1. an O vacancy in amorphous In-Ga-Zn oxide (In:Ga:Zn = 1:2:1), 171-atom sample no. 2, Fermi level at the conduction band minimum, against ½O2: HISS (remark: a learned potential made the glass; not checked against measurements; corrected for the glass's own relaxation) E_f at the most stable site (q = +2) 3.12 eV
2. interstitial H in amorphous In2O3, 180-atom sample no. 5, Fermi level at the conduction band minimum, against ½H2: DFT-r2SCAN (remark: a learned potential made the glass; not checked against measurements) E_f at the most stable site (q = +1) -1.73 eV, minimum formation energy across sites in the -1 charge state, excluding non-hydride configurations at -1 1.32 eV
3. an O vacancy in amorphous In-Ga-Zn oxide (In:Ga:Zn = 1:1:2), mean over samples, Fermi level at the conduction band minimum, against ½O2: HSE06 (relaxed in HSE06) (remark: a learned potential made the glass; not checked against measurements) E_f at the most stable site (q = +2) 2.47 eV, E_f at the most stable site (q = 0) 2.45 eV
4. V_O in a-In-Ga-O (In:Ga = 3:1), 180-atom cell, configuration 5, Fermi energy at the conduction band edge, ½O2 reference: DD-PBE0 (remark: a learned potential made the glass; not checked against measurements) E_f at the most stable site (q = 0) 2.29 eV
5. V_O in low-density a-InGaZnO4 (5.53 g/cm³), 168-atom cell, configuration 8, Fermi energy at the conduction band edge, ½O2 reference: DD-PBE0 (remark: a learned potential made the glass; not checked against measurements) E_f at the most stable site (q = +2) 3.81 eV, E_f at the most stable site (q = 0) 2.66 eV
6. an O vacancy in amorphous In-Ga-Zn oxide (In:Ga:Zn = 4:2:3), 168-atom sample no. 3, Fermi level at the conduction band minimum, against ½O2: HSE06 (relaxed in HSE06) (remark: a learned potential made the glass; not checked against measurements; corrected for the glass's own relaxation) E_f at the most stable site (q = +2) 1.70 eV
7. oxygen vacancy in amorphous In–Ga–Zn–O (In:Ga:Zn = 3:1:2), 168-atom cell, configuration 1, Fermi energy at the conduction band edge, ½O2 reference: DFT-r2SCAN (remark: a learned potential made the glass; not checked against measurements; the neutral vacancy may ionise in a larger cell) E_f at the most stable site (q = 0) 2.69 eV
8. H_i defect in amorphous In-Ga-Zn oxide, cation ratio In:Ga:Zn = 1:3:2, 168-atom cell, configuration 5, Fermi energy at the conduction band edge, ½H2 reference: DFT-r2SCAN (remark: a learned potential made the glass; not checked against measurements; includes a lasting rearrangement of the glass) lowest formation energy over all sites for a hydroxyl next to two trapped electrons at charge -1 0.61 eV
9. H_i defect in amorphous In-Ga-Zn oxide, cation ratio In:Ga:Zn = 5:1:3, mean over samples, Fermi level at the conduction band minimum, against ½H2: DFT-r2SCAN (remark: a learned potential made the glass; not checked against measurements) E_f at the most stable site (q = +1) -1.61 eV, minimum formation energy across sites in the -1 charge state, excluding non-hydride configurations at -1 0.97 eV
10. interstitial hydrogen in amorphous indium zinc oxide (In:Zn = 5:1), 174-atom cell, configuration 1, Fermi energy at the conduction band edge, ½H2 reference: DD-PBE0 (remark: a learned potential made the glass; not checked against measurements; includes a lasting rearrangement of the glass) lowest formation energy over all sites for a hydroxyl next to two trapped electrons at charge -1 -0.16 eV
11. interstitial H in amorphous In-Ga-Zn oxide (In:Ga:Zn = 2:2:1), 168-atom sample no. 5, Fermi level at the conduction band minimum, against ½H2: DFT-HSE06 (remark: a learned potential made the glass; not checked against measurements) E_f at the most stable site (q = +1) -1.30 eV, minimum formation energy across sites in the -1 charge state, excluding non-hydride configurations at -1 0.44 eV
12. interstitial hydrogen in amorphous gallium zinc oxide (Ga:Zn = 2:1), 168-atom cell, configuration 1, Fermi energy at the conduction band edge, ½H2 reference: DFT-r2SCAN (remark: a learned potential made the glass; not checked against measurements) E_f at the most stable site (q = +1) -0.41 eV, minimum formation energy across sites in the -1 charge state, excluding non-hydride configurations at -1 0.21 eV
13. interstitial H in amorphous In-Ga-Zn oxide (In:Ga:Zn = 4:1:1), 174-atom sample no. 3, Fermi level at the conduction band minimum, against ½H2: DFT-HSE06 (remark: a learned potential made the glass; not checked against measurements) E_f at the most stable site (q = +1) -1.17 eV, minimum formation energy across sites in the -1 charge state, excluding non-hydride configurations at -1 0.63 eV, lowest formation energy over all sites for a hydroxyl next to two trapped electrons at charge -1 0.31 eV
14. H_i defect in amorphous In-Ga-Zn oxide, cation ratio In:Ga:Zn = 2:3:1, 174-atom cell, configuration 6, Fermi energy at the conduction band edge, ½H2 reference: DFT-r2SCAN (remark: a learned potential made the glass; not checked against measurements) E_f at the most stable site (q = +1) -1.21 eV, minimum formation energy across sites in the -1 charge state, excluding non-hydride configurations at -1 0.60 eV
15. interstitial H in amorphous Ga-Zn oxide (Ga:Zn = 1:5), 150-atom sample no. 4, Fermi level at the conduction band minimum, against ½H2: HISS (remark: a learned potential made the glass; not checked against measurements; includes a lasting rearrangement of the glass) lowest formation energy over all sites for a hydroxyl next to two trapped electrons at charge -1 0.12 eV
16. interstitial H in amorphous In-Zn oxide (In:Zn = 1:5), 150-atom sample no. 6, Fermi level at the conduction band minimum, against ½H2: DFT-r2SCAN (remark: a learned potential made the glass; not checked against measurements) E_f at the most stable site (q = +1) -1.22 eV, minimum formation energy across sites in the -1 charge state, excluding non-hydride configurations at -1 0.70 eV
17. H_i defect in amorphous In-Ga-Zn oxide, cation ratio In:Ga:Zn = 2:1:2, 161-atom cell, configuration 6, Fermi energy at the conduction band edge, ½H2 reference: DFT-HSE06 (remark: a learned potential made the glass; not checked against measurements) E_f at the most stable site (q = +1) -1.19 eV, minimum formation energy across sites in the -1 charge state, excluding non-hydride configurations at -1 0.95 eV, lowest formation energy over all sites for a hydroxyl next to two trapped electrons at charge -1 -0.24 eV
18. interstitial H in amorphous In-Sn oxide (In:Sn = 9:1), 153-atom sample no. 5, Fermi level at the conduction band minimum, against ½H2: DFT-HSE06 (remark: a learned potential made the glass; not checked against measurements) E_f at the most stable site (q = +1) -1.43 eV, minimum formation energy across sites in the -1 charge state, excluding non-hydride configurations at -1 1.61 eV, lowest formation energy over all sites for a hydroxyl next to two trapped electrons at charge -1 1.00 eV
19. oxygen vacancy in amorphous In–Ga–Zn–O (In:Ga:Zn = 3:1:1), 168-atom cell, configuration 1, Fermi energy at the conduction band edge, ½O2 reference: HSE06 (relaxed in HSE06) (remark: a learned potential made the glass; not checked against measurements) E_f at the most stable site (q = +2) 1.69 eV, E_f at the most stable site (q = 0) 2.53 eV
20. interstitial H in amorphous Ga2O3, 180-atom sample no. 2, Fermi level at the conduction band minimum, against ½H2: HISS (remark: a learned potential made the glass; not checked against measurements; includes a lasting rearrangement of the glass) lowest formation energy over all sites for a hydroxyl next to two trapped electrons at charge -1 -0.20 eV
21. H_i defect in amorphous In-Ga-Zn oxide, cation ratio In:Ga:Zn = 2:1:3, 162-atom cell, configuration 5, Fermi energy at the conduction band edge, ½H2 reference: DFT-r2SCAN (remark: a learned potential made the glass; not checked against measurements; the trap may ionise in a larger cell) lowest formation energy over all sites for a hydroxyl next to two trapped electrons at charge -1 0.45 eV
22. V_O in a-In-Ga-O (In:Ga = 1:5), 180-atom cell, configuration 5, Fermi energy at the conduction band edge, ½O2 reference: HSE06 (relaxed in HSE06) (remark: a learned potential made the glass; not checked against measurements; corrected for the glass's own relaxation) E_f at the most stable site (q = +2) 3.10 eV, E_f at the most stable site (q = 0) 2.55 eV
23. interstitial hydrogen in amorphous indium zinc oxide (In:Zn = 1:3), 153-atom cell, configuration 6, Fermi energy at the conduction band edge, ½H2 reference: HSE06 (relaxed in HSE06) (remark: a learned potential made the glass; not checked against measurements) E_f at the most stable site (q = +1) -1.46 eV, minimum formation energy across sites in the -1 charge state, excluding non-hydride configurations at -1 1.00 eV
24. an O vacancy in amorphous In-Ga oxide (In:Ga = 1:2), 180-atom sample no. 3, Fermi level at the conduction band minimum, against ½O2: DD-PBE0 (remark: a learned potential made the glass; not checked against measurements) E_f at the most stable site (q = +2) 3.43 eV, E_f at the most stable site (q = 0) 2.89 eV